Formula  Functional  Remark  Result
L10 TiGa  r²SCAN  -  bulk modulus 128 GPa
Pm-3m TiRu(110) on P42/mnm Ti2N(210)  r2SCAN+rVV10  -  work of separation 4.03 J/m²; shortest distance across 2.18 Å; contact potential 0.538 eV
rhombohedral Sb2Te3(0001)/orthorhombic KAs(010) heterostructure  r2SCAN+rVV10 with HSE06 band edges  -  valence offset (film less substrate) -0.266 eV; conduction offset (film less substrate) -1.40 eV
cubic PrB6(111) on top of tetragonal AcOBr(001)  r2SCAN+rVV10  this method failed a lab check: work of separation  work of separation 0.300 J/m²